Task: estimate the r²SCAN result for V_{Ni}⁰ in Co1 Ni1 Si4 (R-3m) (24-atom cell, from the pure elements) (remark: doubtful: it includes the strain energy of another functional's geometry).
Answer: defect formation energy 2.91 eV

Q: What does LAK give for V_{Sn}⁰ (next to 6 S) in ordered SnS1.5Te0.5 (P3m1) (24-atom cell, from the pure elements) (remark: doubtful: it includes the strain energy of another functional's geometry)?
A: The defect formation energy is 2.68 eV.